First-principles data

Within RPBE on rescaled rev-vdW-DF2 geometries, Sb substituting for one Pd atom at a depth of 2.3 Å in Pd(111) (remark: the same calculation in rev-vdW-DF2 missed its lab check on pure metals) is found to have a reaction energy of Sb-for-Pd substitution by SbH₃ gas, with 3/2 H₂(g) and solid Pd as by-products of -3.02 eV and an E_seg (vs. equivalent site 4.5 Å deep, negative when this site is preferred) of -0.10 eV. Mo substituting for one Ir atom at a depth of 3.8 Å in Ir(100) was studied in rev-vdW-DF2 (remark: this method missed its lab check on pure metals; the real surface reconstructs, unlike this one), where its formation energy of substitutional Mo on the Ir site (referenced to the elemental solids) equals -0.98 eV. F substituting for one Mo atom at a depth of 4.4 Å in Mo(110) (optimized geometry has F off its nominal site) was studied in RPBE on rescaled rev-vdW-DF2 geometries (remark: the same calculation in rev-vdW-DF2 missed its lab check on pure metals), where its substitution energy of F for Mo (F referenced to gas-phase HF minus ½ H₂, Mo to solid Mo) equals 4.04 eV. Within rev-vdW-DF2, sulfur incorporated at one Al lattice site 5.3 Å beneath the Al₃Ta(110) surface (Al-terminated) (remark: this method missed its lab check on pure metals) is found to have a formation energy of substitutional S on the Al site relative to H₂S(g) − H₂(g) and Al(s) of 1.42 eV. Within r²SCAN+rVV10 on rescaled rev-vdW-DF2 geometries, magnesium incorporated at one Si lattice site 1.4 Å beneath the NiSi₂(111) surface (Si-terminated) (remark: the same calculation in rev-vdW-DF2 missed its lab check on pure metals) is found to have a formation energy of substitutional Mg on the Si site (referenced to the elemental solids) of 0.38 eV and an E_seg (vs. equivalent site 4.6 Å deep, negative when this site is preferred) of 0.71 eV. Ge in place of one Mo atom 3.1 Å below the Si-terminated tetragonal MoSi2(112) surface was studied in BEEF-vdW on rescaled rev-vdW-DF2 geometries (remark: the same calculation in rev-vdW-DF2 missed its lab check on pure metals), where its formation energy of substitutional Ge on the Mo site (referenced to the elemental solids) equals 3.95 eV and its E_seg (vs. equivalent site 5.0 Å deep, negative when this site is preferred) equals -0.65 eV. C in place of one Ru atom 4.6 Å below the Ru(10-10) surface (C relaxes off the site) was studied in RPBE on rescaled rev-vdW-DF2 geometries (remark: the same calculation in rev-vdW-DF2 missed its lab check on pure metals), where its ΔE_f(C_Ru) vs. CH₄(g) − 2 H₂(g) and solid Ru equals 4.68 eV. Within BEEF-vdW on rescaled rev-vdW-DF2 geometries, B substituting for one Nb atom at a depth of 4.6 Å in Nb(110) (remark: the same calculation in rev-vdW-DF2 missed its lab check on pure metals) is found to have a reaction energy of B-for-Nb substitution by BH₃ gas, with 3/2 H₂(g) and solid Nb as by-products of 0.45 eV. Ru in place of one N atom in the top plane of the N-terminated ε-TaN(10-11) surface was studied in r²SCAN+rVV10 on rescaled rev-vdW-DF2 geometries (remark: the same calculation in rev-vdW-DF2 missed its lab check on pure metals), where its substitution energy (Ru taken from solid Ru, N returned to gaseous NH3 minus 3/2 H2) equals 2.39 eV and its E_seg (vs. equivalent site 4.8 Å deep, negative when this site is preferred) equals -4.78 eV. Ga in place of one W atom in the top plane of the W(110) surface was studied in rev-vdW-DF2 (remark: this method missed its lab check on pure metals), where its reaction energy of Ga-for-W substitution by GaH₃ gas, with 3/2 H₂(g) and solid W as by-products equals -2.47 eV and its E_seg (vs. equivalent site 4.4 Å deep, negative when this site is preferred) equals -1.73 eV. Within rev-vdW-DF2, Ni substituting for one Si atom at a depth of 4.4 Å in Co/Si-terminated CoSi(100) (remark: this method missed its lab check on pure metals; the clean slab may be magnetic) is found to have an energy change on replacing one Si with Ni (solid Si and ferromagnetic solid Ni reservoirs) of 1.58 eV. Within rev-vdW-DF2, the Al₃Ti(110) slab with one N atom substituted at the Ti site 4.0 Å below its Al-terminated surface (optimized geometry has N off its nominal site) (remark: this method missed its lab check on pure metals) is found to have a reaction energy of N-for-Ti substitution by NH₃ gas, with 3/2 H₂(g) and solid Ti as by-products of 2.06 eV. Within r²SCAN+rVV10 on rescaled rev-vdW-DF2 geometries, P substituting for one Ti atom at a depth of 0.8 Å in Si/Ti-terminated TiSi(210) (axes b < c < a, P relaxes off the site) (remark: the same calculation in rev-vdW-DF2 missed its lab check on pure metals) is found to have a reaction energy of P-for-Ti substitution by PH₃ gas, with 3/2 H₂(g) and solid Ti as by-products of 2.63 eV and an E_seg (vs. equivalent site 5.1 Å deep, negative when this site is preferred) of -1.09 eV. Mo substituting for one Cu atom at a depth of 1.8 Å in Cu(100) was studied in rev-vdW-DF2 (remark: this method missed its lab check on pure metals), where its formation energy of substitutional Mo on the Cu site (referenced to the elemental solids) equals 1.73 eV and its E_seg (vs. equivalent site 5.4 Å deep, negative when this site is preferred) equals 0.03 eV. Within BEEF-vdW on rescaled rev-vdW-DF2 geometries, arsenic incorporated at one Si lattice site 0.4 Å beneath the NbSi₂(101̄2) surface (Si-terminated) (remark: the same calculation in rev-vdW-DF2 missed its lab check on pure metals) is found to have a reaction energy of As-for-Si substitution by AsH₃ gas, with 3/2 H₂(g) and solid Si as by-products of -1.56 eV and an E_seg (vs. equivalent site 4.1 Å deep, negative when this site is preferred) of -1.22 eV. one Ti atom filling a single Si vacancy in the top atomic layer of the Si-terminated (111) facet of CoSi₂ (optimized geometry has Ti off its nominal site) was studied in RPBE on rescaled rev-vdW-DF2 geometries (remark: the same calculation in rev-vdW-DF2 missed its lab check on pure metals; the thin clean slab is slightly more stable with its upper planes slid), where its formation energy of substitutional Ti on the Si site (referenced to the elemental solids) equals -0.26 eV and its E_seg (vs. equivalent site 6.1 Å deep, negative when this site is preferred) equals -0.09 eV. a single Si_Al defect in the first atomic layer of IrAl(110) (Al/Ir termination) was studied in RPBE on rescaled rev-vdW-DF2 geometries (remark: the same calculation in rev-vdW-DF2 missed its lab check on pure metals), where its formation energy of substitutional Si on the Al site (referenced to the elemental solids) equals 0.38 eV and its E_seg (vs. equivalent site 4.4 Å deep, negative when this site is preferred) equals -0.55 eV. Within BEEF-vdW on rescaled rev-vdW-DF2 geometries, Ti in place of one Ni atom 3.3 Å below the Ni/Si-terminated NiSi(010) surface (axes b < a < c) (remark: the same calculation in rev-vdW-DF2 missed its lab check on pure metals) is found to have a reaction energy for substituting Ti for Ni, consuming solid Ti and forming ferromagnetic solid Ni of 1.17 eV and an E_seg (vs. equivalent site 5.0 Å deep, negative when this site is preferred) of -0.11 eV. the TaSi₂(101̄2) slab with one F atom substituted at the Ta site 1.2 Å below its Si-terminated surface (optimized geometry has F off its nominal site) was studied in r²SCAN+rVV10 on rescaled rev-vdW-DF2 geometries (remark: the same calculation in rev-vdW-DF2 missed its lab check on pure metals; metastable, as the impurity lies over 1 eV lower away from the site), where its substitution energy of F for Ta (F referenced to gas-phase HF minus ½ H₂, Ta to solid Ta) equals 2.20 eV and its E_seg (vs. equivalent site 4.2 Å deep, negative when this site is preferred) equals -2.32 eV. the CsCl-type RuSi(110) slab with one Ni-for-Si substitution 2.1 Å below its Ru/Si-terminated surface was studied in RPBE on rescaled rev-vdW-DF2 geometries (remark: the same calculation in rev-vdW-DF2 missed its lab check on pure metals), where its energy change on replacing one Si with Ni (solid Si and ferromagnetic solid Ni reservoirs) equals 1.34 eV and its E_seg (vs. equivalent site 4.2 Å deep, negative when this site is preferred) equals -0.03 eV. Within BEEF-vdW on rescaled rev-vdW-DF2 geometries, Cl substituting for one Co atom at a depth of 2.1 Å in Al/Co-terminated CoAl(110) (optimized geometry has Cl off its nominal site) (remark: the same calculation in rev-vdW-DF2 missed its lab check on pure metals) is found to have a formation energy of substitutional Cl on the Co site, with μ_Cl from gas-phase HCl − ½ H₂ and μ_Co from ferromagnetic bulk Co of 3.97 eV and an E_seg (vs. equivalent site 4.1 Å deep, negative when this site is preferred) of -1.23 eV. C in place of one Si atom 5.4 Å below the Si-terminated C49-TiSi2(021) surface (axes a < c < b) was studied in BEEF-vdW on rescaled rev-vdW-DF2 geometries (remark: the same calculation in rev-vdW-DF2 missed its lab check on pure metals; the real surface would probably be partly covered by its own adatoms), where its ΔE_f(C_Si) vs. CH₄(g) − 2 H₂(g) and solid Si equals 3.02 eV. substitutional O on the Rh site 3.3 Å below the Si-terminated (011) surface of MnP-type RhSi (b < a < c setting, O relaxes off-site) was studied in RPBE on rescaled rev-vdW-DF2 geometries (remark: the same calculation in rev-vdW-DF2 missed its lab check on pure metals), where its formation energy of substitutional O on the Rh site relative to H₂O(g) − H₂(g) and Rh(s) equals 2.94 eV. W in place of one Al atom in the top plane of the Al-terminated θ-CuAl2(001) surface was studied in rev-vdW-DF2 (remark: this method missed its lab check on pure metals), where its formation energy of substitutional W on the Al site (referenced to the elemental solids) equals 1.96 eV and its E_seg (vs. equivalent site 4.7 Å deep, negative when this site is preferred) equals 0.72 eV.